Calculated properties

α-quartz silica, vacancy–germanium defect pair (V(O)–Ge(Si)), charge +1, spin 1/2, about C1 symmetry, nucleus: O with 1 Si at 1.61 Å and 1 Ge at 1.75 Å, 1.75 Å from the atom with the most spin, the 3rd highest in isotropic coupling's size of 3 such | HSE06 (remark: this charge is never the stable one) | ¹⁷O A-tensor eigenvalue of smallest magnitude: -18.7 MHz | ¹⁷O A-tensor eigenvalue of intermediate magnitude: -19.0 MHz | principal component of A(¹⁷O) with the largest absolute value: -84.0 MHz | core-polarisation term of the isotropic ¹⁷O HFCC: 17.3 MHz